formula	case	method	remark	result
hydroxylated α-cristobalite SiO<sub>2</sub>(101) (single silanols, 4.9 OH/nm²)	band of the rock of CH3 bonded to N (the highest in wavenumber of 3 such; 3 modes per cell) at the reacting site after the step O-SiMe3* + Sn(NMe2)4 → O-Sn(NMe2)3* + SiMe3(NMe2) (earlier: SiMe3(NMe2) binds at O-H and loses NMe2 as HNMe2), lateral cell size 1.6 nm²	DFT (PBEsol)	such values missed their lab check in r2SCAN+rVV10; the product may have lower forms	intensity-weighted harmonic frequency ΣI_iω_i/ΣI_i 1209 1/cm
bare Ru(0001)	loss peak (mostly the C-H stretch of CH3 bonded to N; the 2nd highest in wavenumber of 3 such) in the infrared difference spectrum (after less before, reacting groups only, field normal to the surface, 20 cm-1 line width) of the step NMe2* → MeN=CH2* + H* (earlier: NMe2 is adsorbed alone), 1.0 nm² cell	r²SCAN+rVV10	such values missed their lab check in r2SCAN+rVV10; the product may have lower forms	harmonic frequency 2808 1/cm
β-Si<sub>3</sub>N<sub>4</sub>(0001) surface terminated with 6.0 NH<sub>2</sub> and 6.0 NH per nm²	band of the C-H stretch of CH bonded to two C and Ru (4 modes per cell) at the reacting site after the step N-H* + Ru(EtCp)(dmpd) → N-Ru(EtCp)* + Hdmpd (dmpd = 2,4-dimethylpentadienyl), lateral cell size 1.5 nm²	r²SCAN+rVV10	such values missed their lab check in r2SCAN+rVV10; the product may have lower forms	intensity-weighted harmonic frequency ΣI_iω_i/ΣI_i 3196 1/cm; anharmonic wavenumber ν̃_anh (Morse approximation) 3067 1/cm; harmonic wavenumber ν̃ of the deuterated analogue (D instead of H) 2367 1/cm
hydroxylated α-Al2O3(0001), with 15.3 bridging OH per nm²	band of the O-H stretch of hydrogen-bonded OH bonded to two Al (mixed with the O-H stretch of weakly hydrogen-bonded OH bonded to two Al; one mode per cell) at the reacting site after the step O-H* + SiH2Cl2 → O-SiH2Cl* + HCl, 1.4 nm² cell	rev-vdW-DF2	such values missed their lab check in r2SCAN+rVV10; the product may have lower forms	harmonic frequency 3649 1/cm
Si(100)-(2×1) with coadsorbed OH and H (one pair per dimer, all OH along one edge of the dimer row)	band of the O-H stretch of OH bonded to Si (one mode per cell) at the reacting site after the step O-H* + O-MoO2Cl* → (O)2MoO2* + HCl (earlier: MoO2Cl2 binds at O-H and loses Cl as HCl), lateral cell size 1.2 nm²	r²SCAN+rVV10	the product may have lower forms	harmonic frequency 3797 1/cm; anharmonic wavenumber ν̃_anh (Morse approximation) 3609 1/cm; harmonic wavenumber ν̃ of the deuterated analogue (D instead of H) 2765 1/cm